First-principles data

formula; space group; system; theory; 50% thermal conductivity accumulation frequency at 100 nm grain size [cm^-1]; 90% thermal conductivity accumulation frequency at 100 nm grain size [cm^-1]
FSeTe; P-1; at 300 K; r²SCAN+rVV10; 58; 147
CuPdTeO6; C2/c; at 300 K; r2SCAN; 88; 234
CDy2N2O2; P-3m1; at 600 K; r2SCAN; 88; 183
Sr2SiSe4; Ama2; at 300 K; r²SCAN+rVV10; 44; 160
AsRuTe; P21/c; at 300 K; r2SCAN; 98; 179
monoclinic STa6; -; at 300 K; r2SCAN; 67; 178
Cd2HgSSe2; Cmc21; at 300 K; r²SCAN+rVV10; 37; 97
La2SeSF2; P4mm; at 300 K; r2SCAN; 69; 163